Computed values

Na8Sr3MgNi4F24 (P1) / r²SCAN (remark: the magnetic order is undecided) / largest atomic moment: 1.70 μB / magnetisation: 0.09 T / lead of parallel spins over the best other order: -27 meV per magnetic atom
rhombohedral FeCo<sub>3</sub>Ga (R3m, rhombohedral) / r²SCAN / largest atomic moment: 2.94 μB / magnetisation: 1.60 T / size of the spin polarisation at Fermi level: 49 % / lead of parallel spins over the best other order: 136 meV per magnetic atom
tetragonal Mn<sub>6</sub>FeIr<sub>3</sub> (I4<sub>1</sub>md, tetragonal) / r²SCAN / largest atomic moment: 3.76 μB / magnetisation: 0.00 T / size of the spin polarisation at Fermi level: 0.0 % / lead of parallel spins over the best other order: -330 meV per magnetic atom
OsReO6 (P4/mmm) / r²SCAN / largest atomic moment: 0.16 μB / magnetisation: 0.00 T / size of the spin polarisation at Fermi level: 0.0 % / lead of parallel spins over the best other order: -4 meV per magnetic atom
μ-W<sub>6</sub>Co<sub>7</sub> / r²SCAN / largest atomic moment: 1.87 μB / magnetisation: 0.42 T / size of the spin polarisation at Fermi level: 10 % / lead of parallel spins over the best other order: -7 meV per magnetic atom
orthorhombic Fe<sub>2</sub>CrBr<sub>6</sub> (Pnnm, orthorhombic) / r²SCAN+U+rVV10 / largest atomic moment: 3.60 μB / magnetisation: 0.00 T / lead of parallel spins over the best other order: -30 meV per magnetic atom
KFeThO4 (P4/nmm) / r²SCAN+U / largest atomic moment: 3.62 μB / magnetisation: 0.00 T / lead of parallel spins over the best other order: -104.1 meV per magnetic atom
rhombohedral Li<sub>2</sub>CaNi<sub>6</sub>Rh<sub>3</sub> (R-3m, rhombohedral) / GGA-PBE / largest atomic moment: 0.43 μB / magnetisation: 0.23 T / size of the spin polarisation at Fermi level: 41 % / lead of parallel spins over the best other order: 5 meV per magnetic atom